Simulation summary

DFT (PBEsol) predicts that orthorhombic Pca2_1 Hf₀.₅Zr₀.₅O₂ with La and Ce on 6.25% and 3.12% of the cation sites and compensating V_O on 1.56% of the O sites (zero pressure, single Zr₁₅Hf₁₄La₂CeO₆₃ SQS realization, uniform (no nucleation or domain walls) switching through the tetragonal phase) (remark: the same calculation in r2SCAN+rVV10 missed its lab check; the tetragonal structure is distorted; real films switch at far lower fields) has an E_c (intrinsic, max. path slope, forward) of 14.4 MV/cm and a theoretical intrinsic coercivity from the steepest slope of the polarization-reversal path, backward of 9.4 MV/cm.

r2SCAN+rVV10 gives polar orthorhombic (Pca21) ZrO2 with S on 3.12% of the anion sites (stress-free, Zr32O62S2 cell, uniform polarization reversal with the polar and spacer layers swapping roles) (remark: this method missed its lab check; real films switch at far lower fields) an E_c (intrinsic, max. path slope, forward) of 12.1 MV/cm and a theoretical intrinsic coercivity from the steepest slope of the polarization-reversal path, backward of 7.9 MV/cm.

DFT (LDA) predicts that Er-doped polar orthorhombic Hf₀.₅Zr₀.₅O₂ (Pca2₁) with Er on 6.25% of cation sites and charge-compensating vacancies on 1.56% of O sites ((001) film with ε_xx = ε_yy = 0% in the film plane, one Hf₁₅Zr₁₅Er₂O₆₃ SQS supercell, homogeneous reversal, former spacer layers carrying the polarization afterwards and former polar layers acting as spacers) (remark: the same calculation in r2SCAN+rVV10 missed its lab check; real films switch at far lower fields) has an E_c (intrinsic, max. path slope, forward) of 9.9 MV/cm and a theoretical intrinsic coercivity from the steepest slope of the polarization-reversal path, backward of 7.9 MV/cm.

DFT (PBEsol) gives Sc-doped polar orthorhombic HfO₂ (Pca2₁) with Sc on 6.25% of cation sites and charge-compensating vacancies on 1.56% of O sites (uniform switching through the tetragonal structure, (111) film, ε_biax = 0%, one quasirandom Hf₃₀Sc₂O₆₃ cell) (remark: the same calculation in r2SCAN+rVV10 missed its lab check; real films switch at far lower fields) an E_c (intrinsic, max. path slope, forward) of 15.7 MV/cm and a theoretical intrinsic coercivity from the steepest slope of the polarization-reversal path, backward of 14.7 MV/cm.